{"formula": "BiLaMg2O6", "sg": "R3", "xc": "r²SCAN", "shear modulus (Hill average) [GPa]": 63.40, "Young's modulus (Hill average) [GPa]": 160.8, "elastic constant C11 [GPa]": 230.7, "elastic constant C12 [GPa]": 96.89, "elastic constant C13 [GPa]": 62.02}
{"formula": "AgAl2LaPt2", "sg": "P-3m1", "case": "with the lattice vectors of MgLaPt2Al2", "xc": "LAK", "density of states within about 0.2 eV of the Fermi level [states/eV per atom]": 0.517}
{"formula": "MoS4Sn", "sg": "Pmmn", "xc": "r2SCAN-L", "density of states within about 0.4 eV of the Fermi level [states/eV per atom]": 0.416}
{"formula": "MoNbPtS6", "sg": "P3m1", "xc": "r2SCAN+rVV10", "volume [Å³ per atom]": 18.9}